Calculated properties

1. Nd-doped monoclinic HfO₂ (P21/c) with Nd on 6.25% of cation sites and charge-compensating vacancies on 1.56% of O sites, epitaxially strained to the (001) plane of the polar phase at +2% biaxial strain, in its own lowest-energy orientation, single Hf₃₀Nd₂O₆₃ SQS: r2SCAN+rVV10 monoclinic angle β 99.3 degrees, average volume per cation 34.98 Å³, mean biaxial stress (tension positive) -0.4 GPa
2. Co-doped monoclinic ZrO₂ (P21/c) with Co on 6.25% of cation sites and charge-compensating vacancies on 3.12% of O sites, zero external stress, random alloy modelled by one Zr₃₀Co₂O₆₂ SQS: r2SCAN+rVV10 monoclinic angle β 99.5 degrees, average volume per cation 34.95 Å³, M_tot per cell (spin only, FM start) 6 μ_B
3. monoclinic (P21/c) HfO2 with Sc on 6.25% of the cation sites, compensating vacancies on 1.56% of the O sites and uncompensated vacancies on 3.12% of the O sites, stress-free, one quasi-random Hf30Sc2O61 cell: r2SCAN+rVV10 monoclinic angle β 99.2 degrees, average volume per cation 34.12 Å³
4. P21/c-HfO₂, epitaxially strained to the (011) plane of the polar phase at +3% biaxial strain, in its own lowest-energy orientation: r2SCAN+rVV10 monoclinic angle β 95.1 degrees, average volume per cation 33.07 Å³, mean biaxial stress (tension positive) -0.5 GPa
5. P21/c Hf₀.₅Zr₀.₅O₂ co-doped with 12.5% Gd and 6.25% Ti on the cation sublattice, charge-compensated by vacancies on 3.12% of O sites, zero external stress, random alloy modelled by one Hf₁₃Zr₁₃Gd₄Ti₂O₆₂ SQS: r2SCAN+rVV10 monoclinic angle β 99.0 degrees, average volume per cation 35.12 Å³
6. Sr-doped monoclinic Hf₀.₅Zr₀.₅O₂ (P21/c) with Sr on 3.12% of cation sites and charge-compensating vacancies on 1.56% of O sites, zero external stress, random alloy modelled by one Zr₁₆Hf₁₅SrO₆₃ SQS: r2SCAN+rVV10 monoclinic angle β 99.1 degrees, average volume per cation 34.91 Å³
7. monoclinic (P21/c) HfO2 with Gd on 12.5% of the cation sites and Ta on 12.5% of the cation sites, stress-free, one quasi-random Hf24Gd4Ta4O64 cell: r2SCAN+rVV10 monoclinic angle β 99.0 degrees, average volume per cation 34.73 Å³
8. Tb-doped monoclinic Hf₀.₅Zr₀.₅O₂ (P21/c) with Tb on 12.5% of cation sites and charge-compensating vacancies on 3.12% of O sites, zero external stress, random alloy modelled by one Hf₁₄Zr₁₄Tb₄O₆₂ SQS: r2SCAN+rVV10 monoclinic angle β 98.8 degrees, average volume per cation 35.41 Å³
9. Cr-doped monoclinic ZrO₂ (P21/c) with Cr on 12.5% of cation sites and charge-compensating vacancies on 3.12% of O sites, zero external stress, random alloy modelled by one Zr₂₈Cr₄O₆₂ SQS: r2SCAN+rVV10 monoclinic angle β 98.5 degrees, average volume per cation 34.19 Å³, M_tot per cell (spin only, FM start) 12 μ_B
10. P21/c ZrO₂ co-doped with 12.5% Gd and 6.25% Ce on the cation sublattice, charge-compensated by vacancies on 3.12% of O sites, zero external stress, random alloy modelled by one Zr₂₆Gd₄Ce₂O₆₂ SQS: r2SCAN+rVV10 monoclinic angle β 98.4 degrees, average volume per cation 36.48 Å³
11. monoclinic (P21/c) Hf0.5Zr0.5O2, clamped to the polar phase's (001) plane at +3% biaxial strain, in its own lowest orientation, one quasi-random Hf16Zr16O64 cell: r2SCAN+rVV10 monoclinic angle β 99.6 degrees, average volume per cation 35.25 Å³, mean biaxial stress (tension positive) 3.9 GPa
12. monoclinic (P21/c) ZrO2 with Al on 6.25% of the cation sites, Sc on 6.25% of the cation sites and compensating vacancies on 3.12% of the O sites, stress-free, one quasi-random Zr28Al2Sc2O62 cell: r2SCAN+rVV10 monoclinic angle β 99.2 degrees, average volume per cation 34.61 Å³
13. Gd-doped monoclinic Hf₀.₅Zr₀.₅O₂ (P21/c) with Gd on 18.8% of cation sites and charge-compensating vacancies on 4.69% of O sites, zero external stress, random alloy modelled by one Hf₁₃Zr₁₃Gd₆O₆₁ SQS: r2SCAN+rVV10 monoclinic angle β 98.4 degrees, average volume per cation 35.89 Å³
14. Ba-doped monoclinic Hf₀.₅Zr₀.₅O₂ (P21/c) with Ba on 6.25% of cation sites and charge-compensating vacancies on 3.12% of O sites, epitaxially strained to the (001) plane of the polar phase at -2% biaxial strain, in its own lowest-energy orientation, single Hf₁₅Zr₁₅Ba₂O₆₂ SQS: r2SCAN+rVV10 monoclinic angle β 97.2 degrees, average volume per cation 34.05 Å³, mean biaxial stress (tension positive) -8.3 GPa
15. Nb,N-codoped monoclinic Hf₀.₅Zr₀.₅O₂ (P21/c) with Nb on 12.5% of cation sites and N on 6.25% of anion sites, zero external stress, random alloy modelled by one Hf₁₄Zr₁₄Nb₄O₆₀N₄ SQS: r2SCAN+rVV10 monoclinic angle β 99.3 degrees, average volume per cation 34.37 Å³
16. P21/c monoclinic phase of HfO₂ with Zr dopants occupying 50% of cation sites, zero external stress, random alloy modelled by one Hf₁₆Zr₁₆O₆₄ SQS: r2SCAN+rVV10 monoclinic angle β 99.2 degrees, average volume per cation 34.63 Å³
17. monoclinic (P21/c) ZrO2 with S on 6.25% of the anion sites, Zr₃₂O₆₀S₄ periodic cell, no epitaxial constraint, relaxed lattice: r2SCAN+rVV10 monoclinic angle β 98.5 degrees, average volume per cation 35.65 Å³
18. monoclinic (P21/c) ZrO2 with Ga on 12.5% of the cation sites and compensating vacancies on 3.12% of the O sites, stress-free, one quasi-random Zr28Ga4O62 cell: r2SCAN+rVV10 monoclinic angle β 98.6 degrees, average volume per cation 34.22 Å³
19. Gd-doped monoclinic ZrO₂ (P21/c) with Gd on 18.8% of cation sites and charge-compensating vacancies on 4.69% of O sites, zero external stress, random alloy modelled by one Zr₂₆Gd₆O₆₁ SQS: r2SCAN+rVV10 monoclinic angle β 98.3 degrees, average volume per cation 36.24 Å³
20. monoclinic (P21/c) Hf0.5Zr0.5O2 with uncompensated vacancies on 3.12% of the O sites, stress-free, one quasi-random Hf16Zr16O62 cell: r2SCAN+rVV10 monoclinic angle β 99.0 degrees, average volume per cation 34.47 Å³
21. monoclinic (P21/c) ZrO2 with Sb on 12.5% of the cation sites and compensating vacancies on 3.12% of the O sites, stress-free, one quasi-random Zr28Sb4O62 cell: r2SCAN+rVV10 monoclinic angle β 98.6 degrees, average volume per cation 35.88 Å³
22. P21/c monoclinic phase of HfO₂ with Ti dopants occupying 6.25% of cation sites, zero external stress, random alloy modelled by one Hf₃₀Ti₂O₆₄ SQS: r2SCAN+rVV10 monoclinic angle β 99.3 degrees, average volume per cation 33.95 Å³
23. P21/c monoclinic phase of Hf₀.₅Zr₀.₅O₂ with Si dopants occupying 3.12% of cation sites, zero external stress, random alloy modelled by one Zr₁₆Hf₁₅SiO₆₄ SQS: r2SCAN+rVV10 monoclinic angle β 99.2 degrees, average volume per cation 34.60 Å³
24. P21/c monoclinic phase of Hf₀.₅Zr₀.₅O₂ with Sn dopants occupying 12.5% of cation sites, zero external stress, random alloy modelled by one Hf₁₄Zr₁₄Sn₄O₆₄ SQS: r2SCAN+rVV10 monoclinic angle β 98.8 degrees, average volume per cation 34.67 Å³
25. P21/c monoclinic phase of ZrO₂ with Ti dopants occupying 6.25% of cation sites, epitaxially strained to the (001) plane of the polar phase at -1% biaxial strain, in its own lowest-energy orientation, single Zr₃₀Ti₂O₆₄ SQS: r2SCAN+rVV10 monoclinic angle β 98.2 degrees, average volume per cation 34.07 Å³, mean biaxial stress (tension positive) -4.5 GPa
26. P21/c monoclinic phase of HfO₂ with Y dopants on 9.38% of cation sites and P co-dopants on 9.38%, zero external stress, random alloy modelled by one Hf₂₆Y₃P₃O₆₄ SQS: r2SCAN+rVV10 monoclinic angle β 100.8 degrees, average volume per cation 35.17 Å³
27. monoclinic (P21/c) ZrO2 with Ge on 6.25% of the cation sites, clamped to the polar phase's (001) plane at -3% biaxial strain, in its own lowest orientation, one quasi-random Zr30Ge2O64 cell: r2SCAN+rVV10 monoclinic angle β 97.2 degrees, average volume per cation 33.78 Å³, mean biaxial stress (tension positive) -10.5 GPa
28. P21/c monoclinic phase of Hf₀.₅Zr₀.₅O₂ with Sc dopants on 3.12% of cation sites and P co-dopants on 3.12%, zero external stress, random alloy modelled by one Hf₁₅Zr₁₅ScPO₆₄ SQS: r2SCAN+rVV10 monoclinic angle β 98.8 degrees, average volume per cation 34.77 Å³
29. P21/c monoclinic phase of HfO₂ with Y dopants on 3.12% of cation sites and Ta co-dopants on 3.12%, zero external stress, random alloy modelled by one Hf₃₀YTaO₆₄ SQS: r2SCAN+rVV10 monoclinic angle β 99.2 degrees, average volume per cation 34.33 Å³
30. monoclinic (P21/c) ZrO2 with Ta on 3.12% of the cation sites and N on 1.56% of the anion sites, stress-free, one quasi-random Zr31TaO63N cell: r2SCAN+rVV10 monoclinic angle β 99.2 degrees, average volume per cation 34.97 Å³
31. Sn:HfO₂, monoclinic P21/c, with Sn on 6.25% of cation sites and uncompensated V_O on 1.56% of O sites, zero external stress, random alloy modelled by one Hf₃₀Sn₂O₆₃ SQS: r2SCAN+rVV10 monoclinic angle β 98.8 degrees, average volume per cation 34.23 Å³
32. P21/c Hf₀.₅Zr₀.₅O₂ co-doped with 12.5% Y and 6.25% Ge on the cation sublattice, charge-compensated by vacancies on 3.12% of O sites, zero external stress, random alloy modelled by one Hf₁₃Zr₁₃Y₄Ge₂O₆₂ SQS: r2SCAN+rVV10 monoclinic angle β 99.0 degrees, average volume per cation 34.95 Å³